{"formula": "orthorhombic Pd5AgAu2", "sg": "Pbam", "xc": "r2SCAN", "formation energy [eV/atom]": -0.08}
{"formula": "orthorhombic Sr2Ag2Sn3", "sg": "Cmcm", "xc": "r2SCAN", "formation energy [eV/atom]": -0.50}
{"formula": "tetragonal DyFe4Ge2", "sg": "P42/mnm", "xc": "r2SCAN", "formation energy [eV/atom]": -0.28}
{"formula": "tetragonal MgTi2Co2Ir2Al", "sg": "P-4m2", "xc": "r2SCAN", "formation energy [eV/atom]": -0.72}
{"formula": "LiZn5F12", "sg": "Cmmm", "xc": "r2SCAN", "formation energy [eV/atom]": -2.51}
{"formula": "monoclinic C7H14O6P2", "sg": "C2/c", "xc": "r2SCAN+rVV10", "formation energy [eV/atom]": -0.65}
{"formula": "rhombohedral Fr2NaRh3F12", "sg": "R-3m", "xc": "r2SCAN", "formation energy [eV/atom]": -2.27}
{"formula": "tetragonal VW2Mn5B2", "sg": "P4/mbm", "xc": "r2SCAN", "formation energy [eV/atom]": -0.16}